Relaxed structures from a DFT study of Ti on Si's site at the perfect 60° dislocation in Si (Fd-3m)

They can include metastable forms and reference structures, such as a clean host or a free molecule. Learned potentials proposed many of the starting structures, and made any amorphous part.

The defect in the dipole's cell (Si575Ti), relaxed in r2SCAN:
576
Lattice="18.2425 -18.9558 -1.0481 21.6862 18.9558 0.6063 0 0 15.3992" pbc="T T T"
Si 25.995 0.402 -0.256
Si 23.842 -0.42 -0.205
Si 17.628 -2.762 -0.064
Si 19.817 -16.202 0.013
Si 22.105 -15.403 0.024
Si 20.052 -6.721 0.049
Si 22.265 -5.925 0.047
Si 15.478 -3.598 0.005
Si 22.111 -3.559 -0.038
Si 24.328 -2.753 -0.02
Si 15.472 -15.432 0.07
Si 15.635 -13.082 0.137
Si 22.273 -13.035 0.072
Si 17.841 -12.251 0.09
Si 24.548 -12.271 0.111
Si 17.891 -9.891 0.107
Si 24.596 -9.875 0.107
Si 20.103 -9.085 0.082
Si 13.5 -6.833 0.146
Si 26.847 -6.646 0.119
Si 15.642 -5.951 0.087
Si 29.106 -3.287 0.126
Si 11.297 -3.18 0.143
Si 13.542 -9.151 0.177
Si 26.852 -9.073 0.166
Si 29.096 -5.745 0.181
Si 11.343 -9.883 0.346
Si 10.89 -0.931 0.331
Si 31.538 -2.6 0.372
Si 32.177 -0.267 0.45
Si 9.129 -6.146 0.481
Si 38.783 -0.424 0.519
Si 34.472 0.404 0.534
Si 6.914 -6.79 0.601
Si 9.143 -3.86 0.588
Si 34.938 2.735 0.73
Si 4.988 -2.748 0.757
Si 30.814 3.852 0.904
Si 33.032 6.767 0.888
Si 5.43 -0.412 0.971
Si 7.706 0.309 1.04
Si 1.136 0.411 0.977
Si 30.817 6.134 1.023
Si 8.399 2.618 1.133
Si 28.603 9.859 1.135
Si 28.692 3.089 1.343
Si 10.842 3.289 1.339
Si 10.842 5.744 1.294
Si 26.466 6.769 1.296
Si 13.088 9.062 1.313
Si 26.413 9.101 1.282
Si 24.302 13.064 1.346
Si 24.493 3.565 1.441
Si 17.679 5.912 1.426
Si 24.312 5.919 1.368
Si 13.095 6.636 1.356
Si 19.891 6.708 1.42
Si 19.838 9.072 1.396
Si 15.343 9.866 1.373
Si 22.05 9.874 1.369
Si 22.096 12.234 1.394
Si 15.387 12.263 1.375
Si 17.662 13.024 1.415
Si 24.455 15.416 1.42
Si 29.25 0.786 1.522
Si 15.624 2.725 1.489
Si 22.331 2.742 1.513
Si 17.833 3.546 1.504
Si 17.824 15.394 1.467
Si 20.111 16.188 1.479
Si 13.975 -0.458 1.671
Si 20.548 -0.415 1.709
Si 16.114 0.387 1.657
Si 22.731 0.402 1.713
Si 27.245 -0.307 1.763
Si 18.752 -15.402 1.95
Si 18.759 -3.567 1.877
Si 25.554 -3.502 1.942
Si 14.377 -2.808 1.925
Si 20.944 -2.762 1.864
Si 16.513 -16.239 1.973
Si 18.928 -13.041 2.004
Si 21.167 -12.239 1.998
Si 21.221 -9.871 2.006
Si 16.801 -9.094 2.038
Si 23.459 -9.082 2.022
Si 16.741 -6.742 2.012
Si 23.424 -6.701 1.984
Si 18.926 -5.927 1.966
Si 25.66 -5.887 2.021
Si 12.364 -3.907 2.047
Si 27.803 -2.628 2
Si 14.59 -12.254 2.074
Si 14.618 -9.919 2.098
Si 27.976 -9.92 2.109
Si 30.231 -6.614 2.132
Si 12.436 -6.189 2.124
Si 10.239 -9.163 2.308
Si 32.52 -5.874 2.251
Si 32.642 -3.485 2.291
Si 10.231 -6.863 2.368
Si 34.987 -2.759 2.358
Si 35.49 -0.427 2.449
Si 31.368 0.699 2.442
Si 5.865 -5.966 2.549
Si 8.123 -2.953 2.547
Si 37.761 0.379 2.465
Si 5.936 -3.639 2.648
Si 33.987 3.631 2.685
Si 10.843 -0.897 2.776
Si 31.784 2.973 2.787
Si 34.073 5.957 2.785
Si 2.181 -0.398 2.903
Si 4.471 0.405 2.939
Si 8.564 -0.671 2.96
Si 4.95 2.741 2.996
Si 29.719 6.835 2.985
Si 29.698 9.136 3.04
Si 7.298 3.464 3.06
Si 7.42 5.856 3.093
Si 27.562 6.025 3.219
Si 9.71 6.599 3.196
Si 11.964 9.906 3.219
Si 25.319 9.915 3.203
Si 25.348 12.247 3.248
Si 12.149 2.624 3.319
Si 27.646 3.694 3.34
Si 14.287 5.877 3.301
Si 21.015 5.913 3.347
Si 16.521 6.693 3.338
Si 23.202 6.717 3.296
Si 16.482 9.074 3.306
Si 23.143 9.074 3.281
Si 18.721 9.861 3.321
Si 18.771 12.229 3.336
Si 21.012 13.028 3.33
Si 19.002 2.747 3.445
Si 25.558 2.781 3.398
Si 14.397 3.494 3.377
Si 21.189 3.555 3.423
Si 21.185 15.389 3.393
Si 23.428 16.22 3.372
Si 12.688 0.305 3.499
Si 17.226 -0.423 3.621
Si 19.392 0.4 3.607
Si 23.917 -0.401 3.669
Si 26.079 0.474 3.653
Si 22.111 -3.558 3.811
Si 17.637 -2.766 3.792
Si 24.326 -2.746 3.832
Si 19.819 -16.2 3.864
Si 15.475 -15.431 3.914
Si 22.102 -15.397 3.873
Si 22.272 -13.031 3.921
Si 17.846 -12.252 3.941
Si 20.104 -9.086 3.93
Si 20.052 -6.721 3.896
Si 15.643 -5.955 3.942
Si 22.265 -5.925 3.895
Si 15.49 -3.601 3.85
Si 11.22 -2.998 3.856
Si 15.638 -13.076 3.98
Si 24.546 -12.268 3.959
Si 17.892 -9.891 3.957
Si 24.595 -9.874 3.956
Si 26.851 -9.076 4.015
Si 26.844 -6.651 3.971
Si 29.098 -5.765 4.035
Si 29.094 -3.316 3.987
Si 13.548 -9.18 4.056
Si 13.515 -6.87 4.051
Si 11.342 -9.9 4.201
Si 31.526 -2.652 4.216
Si 9.137 -6.096 4.32
Si 32.162 -0.338 4.347
Si 6.922 -6.752 4.445
Si 9.135 -3.798 4.412
Si 38.797 -0.432 4.379
Si 34.465 0.402 4.383
Si 5.011 -2.749 4.622
Si 34.936 2.738 4.581
Si 33.023 6.748 4.743
Si 1.126 0.415 4.825
Si 30.81 3.795 4.784
Si 5.526 -0.424 4.863
Si 30.808 6.092 4.869
Si 7.873 0.288 4.978
Si 8.431 2.624 4.994
Si 28.6 9.896 4.984
Si 10.848 5.748 5.149
Si 26.43 6.85 5.103
Si 26.398 9.162 5.111
Si 10.857 3.297 5.198
Si 24.3 5.939 5.222
Si 13.1 6.637 5.207
Si 13.09 9.063 5.164
Si 19.837 9.073 5.245
Si 15.346 9.861 5.226
Si 22.051 9.875 5.215
Si 22.097 12.237 5.244
Si 15.392 12.254 5.23
Si 24.308 13.059 5.199
Si 15.614 2.726 5.333
Si 28.725 2.973 5.296
Si 24.447 3.585 5.307
Si 17.675 5.91 5.275
Si 19.889 6.707 5.269
Si 17.666 13.016 5.268
Si 17.833 15.382 5.323
Si 24.468 15.415 5.28
Si 20.114 16.183 5.331
Si 22.301 2.75 5.366
Si 17.83 3.542 5.35
Si 13.843 -0.502 5.492
Si 20.546 -0.416 5.546
Si 16.009 0.377 5.488
Si 22.707 0.407 5.534
Si 27.255 -0.324 5.649
Si 18.761 -3.572 5.73
Si 20.944 -2.763 5.713
Si 16.515 -16.235 5.823
Si 18.755 -15.404 5.802
Si 23.418 -6.706 5.835
Si 18.932 -5.931 5.817
Si 12.292 -3.736 5.81
Si 25.542 -3.51 5.792
Si 14.379 -2.81 5.762
Si 18.929 -13.043 5.857
Si 14.6 -12.274 5.929
Si 21.168 -12.242 5.851
Si 21.219 -9.874 5.858
Si 16.804 -9.095 5.889
Si 23.457 -9.086 5.873
Si 16.748 -6.741 5.863
Si 12.389 -6.061 5.939
Si 25.653 -5.892 5.874
Si 27.79 -2.642 5.854
Si 14.633 -9.948 5.958
Si 27.976 -9.918 5.961
Si 30.232 -6.617 5.989
Si 10.243 -9.141 6.147
Si 32.522 -5.878 6.104
Si 32.644 -3.491 6.15
Si 10.223 -6.839 6.207
Si 34.99 -2.762 6.207
Si 35.489 -0.429 6.303
Si 37.764 0.381 6.316
Si 31.379 0.658 6.296
Si 5.881 -5.955 6.407
Si 8.185 -2.95 6.421
Si 29.093 0.883 6.397
Si 5.98 -3.626 6.514
Si 34.006 3.628 6.548
Si 31.818 2.946 6.649
Si 34.079 5.953 6.637
Si 2.154 -0.398 6.742
Si 4.427 0.414 6.754
Si 4.946 2.745 6.84
Si 29.711 6.857 6.813
Si 8.767 -0.726 6.917
Si 7.296 3.477 6.902
Si 7.418 5.864 6.939
Si 29.703 9.156 6.875
Si 27.505 6.179 7.031
Si 9.708 6.604 7.045
Si 27.571 3.897 7.087
Si 23.196 6.732 7.148
Si 23.142 9.085 7.134
Si 11.965 9.904 7.071
Si 25.323 9.919 7.065
Si 25.36 12.253 7.106
Si 12.155 2.593 7.178
Si 25.562 2.793 7.227
Si 14.397 3.485 7.232
Si 14.286 5.87 7.154
Si 21.012 5.917 7.198
Si 16.521 6.689 7.191
Si 16.481 9.07 7.161
Si 18.72 9.858 7.174
Si 18.768 12.227 7.192
Si 21.009 13.024 7.182
Si 21.176 15.386 7.247
Si 23.414 16.217 7.219
Si 18.991 2.748 7.297
Si 21.173 3.557 7.278
Si 17.212 -0.421 7.436
Si 12.755 0.279 7.423
Si 19.384 0.399 7.437
Si 23.818 -0.403 7.496
Si 25.957 0.441 7.467
Si 17.627 -2.762 7.635
Si 19.816 -16.205 7.721
Si 22.103 -15.405 7.728
Si 20.05 -6.724 7.749
Si 22.261 -5.927 7.746
Si 15.478 -3.597 7.705
Si 22.106 -3.561 7.66
Si 24.313 -2.739 7.678
Si 15.487 -15.435 7.773
Si 15.64 -13.083 7.839
Si 22.272 -13.036 7.775
Si 17.844 -12.252 7.792
Si 24.547 -12.273 7.813
Si 17.891 -9.892 7.808
Si 24.594 -9.878 7.808
Si 20.102 -9.087 7.782
Si 13.501 -6.831 7.845
Si 26.843 -6.65 7.821
Si 15.643 -5.95 7.786
Si 29.095 -3.306 7.839
Si 11.299 -3.176 7.842
Si 13.543 -9.148 7.876
Si 26.85 -9.076 7.867
Si 29.096 -5.76 7.886
Si 11.344 -9.877 8.043
Si 10.892 -0.928 8.03
Si 31.533 -2.636 8.068
Si 9.129 -6.139 8.182
Si 32.208 -0.326 8.22
Si 6.914 -6.779 8.302
Si 9.144 -3.854 8.287
Si 38.775 -0.425 8.252
Si 34.488 0.395 8.252
Si 34.957 2.729 8.435
Si 4.988 -2.749 8.458
Si 30.796 3.852 8.597
Si 33.03 6.774 8.582
Si 5.43 -0.413 8.672
Si 7.706 0.308 8.74
Si 1.132 0.408 8.694
Si 30.815 6.136 8.696
Si 8.399 2.618 8.833
Si 28.597 9.873 8.836
Si 29.034 0.935 8.852
Si 28.631 3.187 8.992
Si 10.843 3.289 9.039
Si 10.843 5.743 8.995
Si 26.422 6.846 8.991
Si 13.089 9.06 9.015
Si 26.392 9.155 8.985
Si 24.304 13.06 9.049
Si 24.447 3.587 9.137
Si 17.68 5.913 9.128
Si 24.292 5.939 9.071
Si 13.097 6.633 9.057
Si 19.892 6.709 9.122
Si 19.839 9.072 9.098
Si 15.345 9.864 9.08
Si 22.051 9.875 9.07
Si 22.096 12.235 9.096
Si 15.388 12.261 9.09
Si 17.663 13.022 9.124
Si 24.456 15.413 9.122
Si 15.626 2.726 9.19
Si 22.3 2.75 9.215
Si 17.835 3.547 9.207
Si 17.822 15.392 9.187
Si 20.11 16.186 9.189
Si 13.977 -0.457 9.373
Si 20.521 -0.416 9.405
Si 27.173 -0.295 9.414
Si 16.116 0.388 9.358
Si 22.689 0.407 9.399
Si 18.756 -3.57 9.576
Si 25.543 -3.496 9.636
Si 14.378 -2.807 9.625
Si 20.939 -2.762 9.562
Si 16.503 -16.241 9.688
Si 18.745 -15.404 9.656
Si 18.925 -13.043 9.708
Si 21.165 -12.241 9.7
Si 21.219 -9.873 9.707
Si 16.796 -9.099 9.738
Si 23.457 -9.082 9.722
Si 16.738 -6.746 9.712
Si 23.42 -6.702 9.683
Si 18.922 -5.93 9.666
Si 25.654 -5.883 9.721
Si 12.365 -3.905 9.746
Si 27.783 -2.606 9.693
Si 14.579 -12.263 9.771
Si 14.613 -9.926 9.797
Si 27.975 -9.922 9.811
Si 30.227 -6.618 9.839
Si 12.438 -6.187 9.823
Si 10.241 -9.158 10.005
Si 32.511 -5.864 9.962
Si 32.616 -3.47 10.02
Si 31.127 0.707 10.033
Si 10.233 -6.859 10.067
Si 34.965 -2.751 10.069
Si 8.124 -2.952 10.248
Si 35.42 -0.413 10.211
Si 37.718 0.382 10.192
Si 5.866 -5.966 10.253
Si 5.937 -3.639 10.351
Si 31.769 2.933 10.447
Si 33.969 3.611 10.371
Si 10.845 -0.897 10.475
Si 34.061 5.941 10.475
Si 2.187 -0.402 10.61
Si 4.475 0.403 10.643
Si 8.566 -0.67 10.66
Si 4.952 2.74 10.699
Si 29.722 6.841 10.665
Si 29.702 9.14 10.731
Si 7.299 3.463 10.761
Si 7.42 5.855 10.794
Si 27.538 6.106 10.889
Si 9.71 6.598 10.896
Si 11.963 9.903 10.92
Si 25.315 9.924 10.924
Si 12.151 2.624 11.02
Si 27.608 3.804 10.985
Si 14.288 5.876 11.003
Si 16.523 6.691 11.041
Si 23.198 6.725 11.004
Si 16.483 9.072 11.011
Si 23.14 9.079 10.988
Si 18.723 9.858 11.024
Si 18.773 12.227 11.042
Si 25.348 12.252 10.961
Si 21.014 13.026 11.034
Si 25.554 2.801 11.063
Si 14.398 3.494 11.079
Si 21.184 3.558 11.132
Si 21.013 5.916 11.053
Si 21.187 15.387 11.099
Si 23.431 16.215 11.076
Si 12.69 0.305 11.2
Si 19 2.748 11.154
Si 17.226 -0.423 11.327
Si 23.886 -0.395 11.335
Si 19.391 0.4 11.315
Si 26.033 0.478 11.311
Si 22.111 -3.556 11.508
Si 17.637 -2.767 11.492
Si 24.324 -2.736 11.529
Si 19.818 -16.2 11.566
Si 15.441 -15.438 11.618
Si 22.101 -15.397 11.574
Si 22.271 -13.031 11.622
Si 17.834 -12.256 11.641
Si 20.1 -9.088 11.63
Si 20.05 -6.722 11.596
Si 15.642 -5.958 11.642
Si 22.263 -5.924 11.594
Si 15.49 -3.602 11.551
Si 11.221 -2.998 11.556
Si 15.621 -13.083 11.68
Si 24.544 -12.268 11.659
Si 17.887 -9.895 11.657
Si 24.593 -9.876 11.656
Si 26.847 -9.076 11.714
Si 13.514 -6.873 11.75
Si 26.837 -6.652 11.67
Si 29.084 -5.763 11.731
Si 29.074 -3.316 11.679
Si 13.544 -9.184 11.755
Si 11.34 -9.909 11.895
Si 31.468 -2.592 11.923
Si 9.139 -6.098 12.02
Si 6.925 -6.758 12.146
Si 9.136 -3.799 12.112
Si 38.791 -0.43 12.081
Si 31.846 -0.216 12.104
Si 34.27 0.424 12.103
Si 5.014 -2.75 12.324
Si 34.89 2.731 12.288
Si 30.81 3.768 12.44
Si 33.018 6.738 12.434
Si 1.123 0.415 12.524
Si 30.809 6.065 12.538
Si 5.534 -0.425 12.563
Si 7.878 0.288 12.678
Si 8.433 2.624 12.695
Si 28.74 2.825 12.74
Si 28.606 9.888 12.682
Si 10.849 5.748 12.849
Si 26.441 6.838 12.818
Si 26.405 9.155 12.831
Si 10.858 3.297 12.898
Si 24.306 5.939 12.925
Si 13.099 6.637 12.908
Si 13.089 9.062 12.865
Si 19.838 9.07 12.95
Si 15.344 9.865 12.927
Si 22.051 9.874 12.922
Si 22.099 12.235 12.948
Si 15.388 12.259 12.934
Si 24.309 13.058 12.91
Si 15.614 2.724 13.037
Si 24.47 3.584 12.991
Si 17.676 5.907 12.979
Si 19.89 6.705 12.975
Si 17.663 13.019 12.968
Si 17.824 15.386 13.025
Si 24.472 15.413 12.985
Si 20.109 16.184 13.031
Si 22.317 2.754 13.071
Si 17.83 3.539 13.057
Si 13.843 -0.504 13.195
Si 27.297 -0.283 13.19
Si 16.01 0.375 13.192
Si 22.725 0.411 13.227
Si 20.559 -0.415 13.254
Si 18.763 -3.572 13.43
Si 20.947 -2.763 13.413
Si 16.499 -16.234 13.519
Si 18.744 -15.404 13.499
Si 21.164 -12.242 13.549
Si 23.42 -6.703 13.533
Si 18.931 -5.932 13.517
Si 12.291 -3.74 13.51
Si 25.553 -3.496 13.486
Si 14.378 -2.813 13.462
Si 27.788 -2.602 13.539
Si 18.923 -13.044 13.555
Si 14.578 -12.286 13.628
Si 21.218 -9.873 13.557
Si 16.797 -9.101 13.589
Si 23.456 -9.084 13.572
Si 16.746 -6.744 13.563
Si 12.387 -6.066 13.639
Si 25.654 -5.885 13.574
Si 14.624 -9.957 13.658
Si 27.976 -9.916 13.659
Si 30.228 -6.609 13.684
Si 10.244 -9.152 13.845
Si 32.513 -5.856 13.797
Si 32.621 -3.459 13.838
Si 10.222 -6.848 13.906
Si 34.972 -2.746 13.899
Si 35.432 -0.406 13.966
Si 37.729 0.386 13.997
Si 5.883 -5.96 14.107
Si 8.185 -2.952 14.121
Si 30.896 0.703 14.138
Si 5.982 -3.63 14.214
Si 31.739 2.899 14.349
Si 33.937 3.602 14.251
Si 34.055 5.93 14.335
Si 2.162 -0.396 14.434
Si 4.433 0.415 14.45
Si 4.949 2.746 14.538
Si 29.751 6.833 14.504
Si 8.767 -0.728 14.618
Si 7.298 3.478 14.601
Si 7.419 5.865 14.638
Si 29.705 9.137 14.572
Ti 28.396 1.332 14.683
Si 27.664 3.81 14.748
Si 27.564 6.115 14.719
Si 9.709 6.605 14.744
Si 23.146 9.079 14.838
Si 11.963 9.91 14.769
Si 25.331 9.904 14.78
Si 25.365 12.243 14.814
Si 12.153 2.592 14.878
Si 25.6 2.775 14.905
Si 14.394 3.483 14.932
Si 14.284 5.869 14.854
Si 21.02 5.912 14.903
Si 16.518 6.688 14.89
Si 23.206 6.724 14.854
Si 16.48 9.069 14.858
Si 18.718 9.857 14.873
Si 18.768 12.226 14.889
Si 21.008 13.024 14.881
Si 21.177 15.385 14.942
Si 23.415 16.221 14.916
Si 19.001 2.746 15.001
Si 21.187 3.552 14.983
Si 17.22 -0.421 15.14
Si 12.751 0.277 15.123
Si 19.397 0.399 15.143
